DFT results

When an In atom (bonded to 6 O; 3.81 Å from the defect) at an O vacancy holding one H (charge -1; as H on metal; the missing O was bonded to 1 In and 3 Ga; nearest metals Ga at 1.8 Å, Ga at 2.2 Å, In at 2.2 Å, Ga at 2.4 Å and Ga at 3.0 Å) in amorphous In-Ga-Zn-O (In:Ga:Zn = 1:3:2) is calculated with r2SCAN meta-GGA (remark: not checked against measurements; a learned potential made the glass; metals trap two of the electrons, and in HSE06 such forms are almost never as stable as charge +1; includes a lasting rearrangement of the glass; without the cell's charged background, about 0.2 eV higher per unit of positive charge; with the core hole its sign may differ), the initial-state In 1s binding-energy shift (relative to its element's mean in the defect-free film) is 0.13 eV and the initial-state In 1s binding-energy shift (relative to the same atom without the defect) is -0.05 eV.
When an O_N center in sinoite (disilicon dinitride oxide) (charge 0, spin 1/2, about C1 symmetry, nucleus: N with 3 Si at 1.71 to 1.75 Å, 1.75 Å from the atom with the most spin, mean of 2 alike) is calculated with HSE06 hybrid DFT (remark: this charge is never the stable one), the isotropic ¹⁴N hyperfine coupling a is 23.8 MHz, the axial ¹⁴N hyperfine coupling b (A∥ = a + 2b) is 2.98 MHz, the quadrupole coupling eQVzz/h of ¹⁴N is -2.15 MHz, the field-gradient asymmetry η is 0.27, the net spin on the atom (in its Voronoi cell) is 0.061 electrons and the net s spin on the atom (in its PAW sphere) is 0.008 electrons.
When 2L α-In2Se3 (AbBcA/BaCcB, tetrahedral sides outward) (at -4% biaxial strain, sites lettered from the bottom, anions in capitals) is calculated with rev-vdW-DF2 with spin-orbit coupling (remark: not checked against measurements; a layer's own planes slip at some shifts, so it may keep its form only by symmetry), the valence band maximum relative to the vacuum above (at Γ) is -4.812 eV, the share of the valence band maximum on layer 1 from the bottom is 57 %, the share of the valence band maximum on layer 2 from the bottom is 43 %, the conduction band minimum relative to the vacuum above (at Γ) is -4.430 eV, the share of the conduction band minimum on layer 1 from the bottom is 48 % and the share of the conduction band minimum on layer 2 from the bottom is 52 %.
When H_i in a-In-Ga-Zn-O (In:Ga:Zn = 2:1:3) (charge +1, as a hydroxyl whose O is bonded to Ga at 2.02 Å, Zn at 2.08 Å, with the next O 1.84 Å from H) is calculated with r2SCAN meta-GGA (remark: a learned potential made the glass; this method's wavenumbers just missed their lab check), the harmonic O-H stretch wavenumber is 3288 cm-1, the O-H bond length is 0.987 Å and the Bader charge of H is 0.59 e.
When the reaction Si-CH3 + NH3 → Si-NH2 + CH4 of one molecule with one Si-CH3 bond in porous organosilica glass (SiCOH) with Me/Si = 2/3 (simulation cell: Si27C18O45H54) (at one 1.83 Å bond picked as typical, with the attacked Si bonded to 3 O and 1 C, and the leaving C to 3 H and 1 Si at angles of 110°, 110° and 112° to the bond) is calculated with rev-vdW-DF2 on r2SCAN+rVV10 geometries (remark: barely checked against measurements; the glass is a bond-switching model; probably about 0.2 eV too low, to judge by coupled cluster on molecules), the transition-state energy (relative to the free gas and the empty glass) is 1.97 eV and the activation barrier (from the molecule's lowest state beside the bond) is 2.28 eV.
We ran rev-vdW-DF2//r2SCAN+rVV10 on the reaction HfCl4 → HfCl3* + Cl* at a full inhibitor layer of butanal (bound by butanal → C4H7O* + ½ H2; 5.6 per nm²), less one molecule per cell, on pristine TiN(100) (1.78 nm² cell) (remark: not checked against measurements; from a constrained structure, not a true saddle; other bonds change too) and found that its transition-state energy (relative to the separated reactants) is -0.19 eV and its shift of the transition-state energy by the inhibitor (inhibited less uninhibited surface, each at its best site) is 1.48 eV.
We ran transition-state theory on r2SCAN-D4//PBE0-D3(BJ) on the gas-phase reaction Ca(iPr-amd)2 + H2O → Ca(OH)(iPr-amd) + HiPr-amd (iPr-amd: N,N'-diisopropylacetamidinato) (remark: not checked against measurements; the saddle lies below the separated products; the reactants first form a complex; the barrier from the reactants' complex may be much higher) and found that its log10 of the rate per molecule in s⁻¹ under 100 Pa of the co-reactant (200 °C) is 5.4, its log10 of the rate per molecule in s⁻¹ under 100 Pa of the co-reactant (300 °C) is 6.1 and its log10 of the rate per molecule in s⁻¹ under 100 Pa of the co-reactant (400 °C) is 6.6.
We ran LAK on r2SCAN geometries on an O atom (bonded to 2 In and 1 Zn; 3.26 Å from the defect) at an O vacancy (charge 0; the missing O was bonded to 1 In, 1 Ga and 2 Zn; nearest metals Ga at 1.6 Å, Zn at 1.9 Å, Zn at 2.5 Å, In at 2.5 Å and Ga at 3.5 Å) in amorphous InGaZnO4 (cooled at 3 K/ps) (remark: such values missed their lab check; a learned potential made the glass) and found that its quadrupole coupling C_Q of ¹⁷O is 5.22 MHz.